crystal  symmetry  functional  remark  net magnetic moment [μB/atom]
BaSrNiWO₆  F4̄3m, #216  HSE  -  0.00
Ni<sub>4</sub>ScSn  F-43m, #216  GGA-PBEsol  -  0.00
ordered AlSb<sub>0.5</sub>P<sub>0.5</sub>  P-4m2, #115  r2SCAN+rVV10  -  0.00
LiAl2V3O8  R-3m  r²SCAN  -  0.00
Ag<sub>24</sub>AlF<sub>48</sub>GdRh<sub>6</sub>  P1, #1  r²SCAN  the magnetic order is undecided  0.09
K2In2Te3  Fmm2  r2SCAN+rVV10  -  0.00
CSeTa<sub>2</sub>  P4/nmm, #129  r²SCAN  -  0.00
CuF<sub>2</sub>ISSr<sub>2</sub>  P4/nmm, #129  r²SCAN  -  0.00